Sr-hardystonite (Sr2ZnSi2O7), (001)-oriented surface, different surface termination; r²SCAN (remark: may be polar); surface energy 2.39 J/m^2
Ca1 Cd1 N1 (P4/nmm, tetragonal); r²SCAN; V/N 17.6 A^3/atom
Ni2 Si1 (Pnma, orthorhombic), compare: mixture; LDA; calculated Eg (LDA) 0.00 eV [expt.: band gap 0 eV (metallic, no gap)]
Bi2 Cs1 Pd3 (I4mm, tetragonal); r2SCAN+rVV10; formation enthalpy -0.28 eV/atom
La1 Na1 S2 (P2/m, monoclinic); an optimally tuned hybrid (PBE-based, with a spin-orbit correction); calculated optimally tuned hybrid-functional separation between the lowest direct gap and the fundamental gap 0.00 eV
Hf1 O8 Te2 Zr1 (P2_1, monoclinic); r2SCAN+D4; decomposition energy ΔEd (compound minus competing phases) 39 meV/atom
(20-21) WC-type TaAs surface; r2SCAN+rVV10; surface energy 2.44 J/m^2
−1% strained surface of HO–Si–O–Si(O)–OCH3 dimers; Quantum ESPRESSO (PBE, equivalent core); left-atom Si 2p BE shift 1.91 eV; shift in 2p binding energy of the Si atom on the right 2.34 eV
LiBaAs (P-6m2); r2SCAN+rVV10; V/N 26.8 A^3/atom
Be-doped BP (10^17 cm⁻³) grown at 900 °C with an anion share of 0.5; VASP (PBEsol with hybrid band edges) (remark: in holes, at the solubility limit); log10 doping limit (cm⁻³) 18.05
Al1 O3 Tm1 (P6_3/mmc, hexagonal); GGA-PBEsol (remark: 4f levels left out); calculated direct band gap 3.98 eV
F1 O1 Rh1 (Pmn2_1, orthorhombic); HSE; calculated direct band gap 2.26 eV